According to r2SCAN+rVV10, EtOH adsorbed on GaN(0001), with H on three in four of the top Ga atoms (molecular adsorption, coverage 0.95 nm⁻²) (remark: the slab has an unscreened polarization field) has an adsorbate charge state from Bader charge analysis (net charge, electron gain negative) of 0.04 e and a change in vacuum level on adsorption of -0.99 eV.
At the rev-vdW-DF2 level, RhCl3(ads) on Si-precovered Rh(111) with an Si areal density of 9.9 × 10^14 cm⁻² (surface cell area 1.01 nm²) (remark: a bond is so stretched that an adsorbate may be little more than its pieces; it may split as it lands) shows a sum of net atomic Bader charges over the adsorbate of -2.66 e, an adsorption-induced work function change of -0.10 eV and a maximum harmonic vibrational wavenumber of the adsorbate of 297 cm⁻¹.